Simulation summary

2H-AlN, Mg_Al-Mg_Al associate, lowest-energy configuration for each charge state; DD-r2SCAN (remark: not checked against measurements); Ω_rel at q = 0: 10.6 Å^3; dE_f/dε for biaxial strain in the (001) plane, tension positive, q = 0: -369 meV/%; strain derivative of the defect formation energy for uniaxial stress along [100] (tensile strain positive), charge state 0, minimum over defect orientations: -136 meV/%; strain derivative of the defect formation energy for uniaxial stress along [100] (tensile strain positive), charge state 0, maximum over defect orientations: -129 meV/%
zinc-blende AlAs [F-43m], O on As's site next to Si on Al's site, in its lowest form at each charge; DFT-HSE06 (remark: not checked against measurements); Ω_rel at q = 0: -27.2 Å^3; dE_f/dε for biaxial strain in the (001) plane, tension positive, q = 0: 135 meV/%; strain derivative of the defect formation energy for uniaxial stress along [110] (tensile strain positive), charge state 0, minimum over defect orientations: 2 meV/%; strain derivative of the defect formation energy for uniaxial stress along [110] (tensile strain positive), charge state 0, maximum over defect orientations: 130 meV/%
zincblende InP [F-43m], N_P-Vac_P associate, lowest-energy configuration for each charge state; DFT-HSE06; relaxation volume in charge state +1 with the Fermi level at the valence band maximum: -31.9 Å^3; ΔV_rel (q = +1, EF = EC): -17.7 Å^3; lower bound over defect orientations of the formation energy change per unit tensile biaxial strain in the (001) plane, charge +1, Fermi level at VBM: 76 meV/%; maximum dE_f/dε over defect orientations for biaxial tensile strain in the (001) plane, q = +1, EF at the VBM: 178 meV/%; strain sensitivity of the defect formation energy under [110] uniaxial tensile stress, signed minimum over orientations (q = +1, Fermi level at VBM): 14 meV/%; maximum strain derivative of the defect formation energy over orientations, uniaxial tension along [110], charge state +1, Fermi level at the VBM: 130 meV/%
4H-CSi, F_C-Ti_Si associate, lowest-energy configuration for each charge state; DFT-r2SCAN (remark: not checked against measurements); relaxation volume in charge state +3 with the Fermi level at the valence band maximum: 8.3 Å^3; ΔV_rel (q = +3, EF = EC): 9.4 Å^3; sensitivity of the defect formation energy to biaxial tensile strain in the (001) plane, charge state +3, electron chemical potential at the VBM: -350 meV/%; strain sensitivity of the defect formation energy under [100] uniaxial tensile stress, signed minimum over orientations (q = +3, Fermi level at VBM): -148 meV/%; maximum strain derivative of the defect formation energy over orientations, uniaxial tension along [100], charge state +3, Fermi level at the VBM: -127 meV/%
zinc-blende ZnS [F-43m], Al on Zn's site next to interstitial H, in its lowest form at each charge; DD-r2SCAN (remark: not checked against measurements); Ω_rel at q = 0: 1.3 Å^3; dE_f/dε for biaxial strain in the (001) plane, tension positive, q = 0: -5 meV/%; strain derivative of the defect formation energy for uniaxial stress along [110] (tensile strain positive), charge state 0, minimum over defect orientations: -14 meV/%; strain derivative of the defect formation energy for uniaxial stress along [110] (tensile strain positive), charge state 0, maximum over defect orientations: 9 meV/%
wurtzite GaN, Sn_Ga-Zn_Ga associate, lowest-energy configuration for each charge state; DFT-r2SCAN (remark: not checked against measurements); Ω_rel at q = 0: 8.1 Å^3; dE_f/dε for biaxial strain in the (001) plane, tension positive, q = 0: -156 meV/%; strain derivative of the defect formation energy for uniaxial stress along [100] (tensile strain positive), charge state 0, minimum over defect orientations: -53 meV/%; strain derivative of the defect formation energy for uniaxial stress along [100] (tensile strain positive), charge state 0, maximum over defect orientations: -52 meV/%
beta-Ga2O3, Li_Ga-Zr_Ga associate, lowest-energy configuration for each charge state; DFT-HSE06 (remark: not checked against measurements); Ω_rel at q = 0: 8.7 Å^3
Al3Cu2 [P-3m1], C_i-Vac_Al associate, V_Al on the 1a site; DFT-r2SCAN (remark: only metastable, as the same atoms are lower as a pair); defect relaxation volume (180-site supercell): 7.4 Å^3; nearest defect atom–Al distance: 1.89 Å; distance from the C defect atom to the center of the vacant site: 2.35 Å; Bader charge on the C point-defect atom: -2.43 e
bixbyite In2O3, N_O-Sn_In associate, lowest-energy configuration for each charge state; DFT-r2SCAN (remark: not checked against measurements); relaxation volume in charge state +1 with the Fermi level at the valence band maximum: 0.4 Å^3; ΔV_rel (q = +1, EF = EC): 5.8 Å^3
NNb2 [P-31m], C_i center, most stable site, C replaces N and kicks it off its lattice site, C bonded to 6 Nb, displaced N off-lattice; DFT-r2SCAN (remark: rough, from a coarse k-mesh); defect relaxation volume: 4.1 Å^3
sinoite (N2OSi2), Zn_i center, most stable configuration on the diffusion path; DFT-r2SCAN (remark: not checked against measurements); relaxation volume in charge state +2 with the Fermi level at the valence band maximum: -15.7 Å^3; ΔV_rel (q = +2, EF = EC): 5.6 Å^3
c-BN, Mg_B-Si_B associate, lowest-energy configuration for each charge state; DFT-HSE06 (remark: not checked against measurements); Ω_rel at q = 0: 16.5 Å^3; lower bound over defect orientations of the formation energy change per unit tensile biaxial strain in the (001) plane, defect charge 0: -662 meV/%; maximum dE_f/dε over defect orientations for biaxial tensile strain in the (001) plane, charge state 0: -626 meV/%; strain derivative of the defect formation energy for uniaxial stress along [110] (tensile strain positive), charge state 0, minimum over defect orientations: -353 meV/%; strain derivative of the defect formation energy for uniaxial stress along [110] (tensile strain positive), charge state 0, maximum over defect orientations: -301 meV/%
monoclinic HfO2, Ti_Hf-Y_Hf associate, lowest-energy configuration for each charge state; DD-r2SCAN (remark: the pair may not be bound; not checked against measurements); relaxation volume in charge state -3 with the Fermi level at the valence band maximum: 14.6 Å^3; ΔV_rel (q = -3, EF = EC): 10.8 Å^3
zincblende SeZn [F-43m], Vac_Se center, lowest-energy configuration for each charge state; DD-r2SCAN (remark: not checked against measurements); Ω_rel at q = 0: -24.1 Å^3; dE_f/dε for biaxial strain in the (001) plane, tension positive, q = 0: 83 meV/%; strain derivative of the defect formation energy for uniaxial stress along [110] (tensile strain positive), charge state 0, minimum over defect orientations: 16 meV/%; strain derivative of the defect formation energy for uniaxial stress along [110] (tensile strain positive), charge state 0, maximum over defect orientations: 68 meV/%
CaF2 [Fm-3m], Na_Ca-H_i associate, lowest-energy configuration for each charge state; DD-r2SCAN (remark: not checked against measurements); relaxation volume in charge state +1 with the Fermi level at the valence band maximum: 6.0 Å^3; ΔV_rel (q = +1, EF = EC): 17.4 Å^3
corundum (Al2O3), Zn_Al-Vac_O associate, lowest-energy configuration for each charge state; DD-r2SCAN (remark: not checked against measurements); relaxation volume in charge state -1 with the Fermi level at the valence band maximum: 2.8 Å^3; ΔV_rel (q = -1, EF = EC): -5.3 Å^3; sensitivity of the defect formation energy to biaxial tensile strain in the (001) plane, charge state -1, electron chemical potential at the VBM: -146 meV/%; strain sensitivity of the defect formation energy under [100] uniaxial tensile stress, signed minimum over orientations (q = -1, Fermi level at VBM): -83 meV/%; maximum strain derivative of the defect formation energy over orientations, uniaxial tension along [100], charge state -1, Fermi level at the VBM: -16 meV/%
monoclinic ZrO2 [P21/c], C on O's site next to La on Zr's site, in its lowest form at each charge; DFT-r2SCAN (remark: not checked against measurements); Ω_rel at q = 0: 18.8 Å^3
rocksalt CTa, B_C-Vac_C associate, most stable configuration on the diffusion path; DFT-PBEsol (remark: a rival form or path lies close; not checked against measurements); defect relaxation volume: 0.1 Å^3
diamond-cubic Ge [Fd-3m], C_Ge-N_Ge associate, lowest-energy configuration for each charge state; DFT-HSE06; Ω_rel at q = 0: -37.1 Å^3; dE_f/dε for biaxial strain in the (001) plane, tension positive, q = 0: 218 meV/%; strain derivative of the defect formation energy for uniaxial stress along [110] (tensile strain positive), charge state 0, minimum over defect orientations: 20 meV/%; strain derivative of the defect formation energy for uniaxial stress along [110] (tensile strain positive), charge state 0, maximum over defect orientations: 193 meV/%
Au [Fm-3m], Y on Au's site at the coherent twin boundary on (111); r2SCAN (VASP); relaxation volume at a bulk-like site far from the fault plane: 8.8 Å^3
AlCTa2 [P6_3/mmc], interstitial B diffusion, B_C with the original C pushed out at rest, barrier-top configuration for diffusion confined to (001), B bonded to 3 Al and 2 Ta; DFT-r2SCAN (remark: rough, from a coarse k-mesh); defect relaxation volume: 3.6 Å^3
A-La2O3, F_O-Hf_La associate, lowest-energy configuration for each charge state; DD-r2SCAN (remark: not checked against measurements); relaxation volume in charge state -1 with the Fermi level at the valence band maximum: 0.8 Å^3; ΔV_rel (q = -1, EF = EC): 0.3 Å^3
zinc-blende GaAs [F-43m], interstitial Ni, in its lowest form at each charge; DD-r2SCAN; relaxation volume in charge state +1 with the Fermi level at the valence band maximum: 7.0 Å^3; ΔV_rel (q = +1, EF = EC): 25.2 Å^3; lower bound over defect orientations of the formation energy change per unit tensile biaxial strain in the (001) plane, charge +1, Fermi level at VBM: -70 meV/%; maximum dE_f/dε over defect orientations for biaxial tensile strain in the (001) plane, q = +1, EF at the VBM: -21 meV/%; strain sensitivity of the defect formation energy under [110] uniaxial tensile stress, signed minimum over orientations (q = +1, Fermi level at VBM): -35 meV/%; maximum strain derivative of the defect formation energy over orientations, uniaxial tension along [110], charge state +1, Fermi level at the VBM: -10 meV/%
rutile GeO2, As_Ge-Si_Ge associate, lowest-energy configuration for each charge state; DFT-HSE06 (remark: not checked against measurements); relaxation volume in charge state +1 with the Fermi level at the valence band maximum: -5.3 Å^3; ΔV_rel (q = +1, EF = EC): 3.2 Å^3; sensitivity of the defect formation energy to biaxial tensile strain in the (001) plane, charge state +1, electron chemical potential at the VBM: 65 meV/%; rate of change of formation energy with axial tensile strain, stress applied along [100] only, charge +1, electron chemical potential at the valence band maximum: 18 meV/%
Al2Au [Fm-3m], Br_i center, preferred site, Br with 4 Al and 1 Au as neighbors, host Au displaced from regular lattice positions; DFT-r2SCAN (remark: rough, from a coarse k-mesh); defect relaxation volume: 28.1 Å^3
ordered Hf0.5Zr0.5O2 [Pc], Ta_Hf-Vac_Hf associate, ordered alloy, lowest-energy configuration for each charge state; DD-r2SCAN (remark: not checked against measurements); relaxation volume in charge state -1 with the Fermi level at the valence band maximum: -0.1 Å^3; ΔV_rel (q = -1, EF = EC): -2.3 Å^3; sensitivity of the defect formation energy to biaxial tensile strain in the (001) plane, charge state -1, electron chemical potential at the VBM: 99 meV/%; rate of change of formation energy with axial tensile strain, stress applied along [100] only, charge -1, electron chemical potential at the valence band maximum: 84 meV/%
cubic BAs [F-43m], Fe on B's site, in its lowest form at each charge; DFT-HSE06 (remark: not checked against measurements); relaxation volume in charge state -1 with the Fermi level at the valence band maximum: 15.3 Å^3; ΔV_rel (q = -1, EF = EC): 16.4 Å^3; lower bound over defect orientations of the formation energy change per unit tensile biaxial strain in the (001) plane, charge -1, Fermi level at VBM: -222 meV/%; maximum dE_f/dε over defect orientations for biaxial tensile strain in the (001) plane, q = -1, EF at the VBM: -193 meV/%; strain sensitivity of the defect formation energy under [110] uniaxial tensile stress, signed minimum over orientations (q = -1, Fermi level at VBM): -109 meV/%; maximum strain derivative of the defect formation energy over orientations, uniaxial tension along [110], charge state -1, Fermi level at the VBM: -95 meV/%
periclase (MgO), Ti_Mg-H_i associate, lowest-energy configuration for each charge state; DD-r2SCAN (remark: not checked against measurements); Ω_rel at q = 0: 8.2 Å^3
Pt [Fm-3m], I_i center, preferred site, I with 9 neighboring Pt, host Pt displaced from regular lattice positions; DFT-r2SCAN (remark: run without spin, though r2SCAN would give the crystal moments; rough, from a coarse k-mesh); defect relaxation volume: 39.6 Å^3
Al3Nb [I4/mmm], interstitial B diffusion, highest saddle point for diffusion in the (001) plane, B coordinated by 4 Al and 2 Nb; DFT-r2SCAN (remark: rough, from a coarse k-mesh); defect relaxation volume: 12.2 Å^3
rhombohedral AlLaO3 [R-3c], Ca_La-Hf_Al associate, lowest-energy configuration for each charge state; DFT-HSE06 (remark: rough, as the host's stress is far from linear; not checked against measurements); relaxation volume in charge state +1 with the Fermi level at the valence band maximum: 14.0 Å^3; ΔV_rel (q = +1, EF = EC): 12.5 Å^3
hafnon (HfO4Si), S_O-Vac_O associate, most stable configuration on the diffusion path; DFT-PBEsol (remark: not checked against measurements); relaxation volume in charge state +2 with the Fermi level at the valence band maximum: 8.5 Å^3; ΔV_rel (q = +2, EF = EC): 15.9 Å^3